First-principles data

chalcopyrite-type zinc silicon diphosphide by DFT-PBEsol -> hole eff. mass (directional harmonic avg.) 0.263 m₀ [observed: hole mass = 0.4 m_e]